Simulation summary

Y3LuS4Te2 (P-1), P-1 order with 36% unlike pairs by PET-OMAD-S+D3(BJ) (machine-learned potential) -> ΔE relative to the C2 configuration -1.415 meV per atom
KAlSeS (#2), P-1 site ordering, fraction of unlike pairs = 43% by HSE06 -> ΔE relative to the C2 configuration -0.823 meV per atom